Cs3Cl2Br (P-6m2)
functional: LDA
calculated bandgap energy: 4.18 eV

ordered Si<sub>0.5</sub>Ge<sub>0.5</sub>S<sub>2</sub> (I-4), -1% equibiaxial strain in (100)
functional: HSE06
calculated bandgap energy: 3.69 eV

RaRbF<sub>6</sub> (Pm-3)
functional: HSE06
calculated bandgap energy: 0.00 eV

Mg4Sc2N (I4/mmm)
functional: TM
calculated bandgap energy: 0.00 eV

Cs<sub>2</sub>SiH<sub>6</sub> (Fm-3m), -2% uniaxial strain parallel to [001]
functional: LDA
calculated bandgap energy: 2.16 eV

CoFe<sub>3</sub>Y<sub>2</sub>Ge<sub>4</sub> (C222)
functional: vdW-DF2
calculated bandgap energy: 0.00 eV

AgScCa<sub>2</sub>S<sub>4</sub> (P2/m)
functional: HSE06
calculated bandgap energy: 1.63 eV

VTiHfSe<sub>6</sub> (Cm), +3% uniaxial strain parallel to [010]
functional: HSE06+D3(BJ)
calculated bandgap energy: 0.00 eV

C<sub>18</sub>H<sub>12</sub>N<sub>4</sub> (P-1), under 1 GPa pressure
functional: r2SCAN+D3(BJ)-ATM
calculated bandgap energy: 1.55 eV

SnCaTeO<sub>6</sub> (P312)
functional: HSE06
calculated bandgap energy: 4.67 eV

Be3HgZn3Te7 (R3m)
functional: r2SCAN+rVV10
calculated bandgap energy: 1.31 eV

InPd<sub>6</sub>Gd<sub>2</sub> (P-3m1), +0.75% uniaxial strain parallel to [0001]
functional: HSE06
calculated bandgap energy: 0.00 eV